DFT results

formula	case	functional	remark	core-level In 3d binding-energy shift (relative to its element's mean in the defect-free film) [eV]
reduced-density amorphous InGaZnO4 (ρ = 4.75 g cm⁻³)	In atom (with a share of the trapped electrons; neighbours O at 2.15, 2.15 and 2.22 Å; nearest metal Zn at 2.67 Å; 3.53 Å from the defect) at interstitial H (charge -1; as a hydroxyl; nearest metals Zn at 2.4 Å, In at 2.5 Å, Zn at 2.5 Å, Zn at 2.9 Å and Ga at 3.1 Å)	HSE06 ΔSCF on r2SCAN geometries	not checked against measurements; a learned potential made the glass; metals trap two of the electrons, and in HSE06 such forms are almost never as stable as charge +1; without the cell's charged background, about 0.2 eV higher per unit of positive charge	-0.31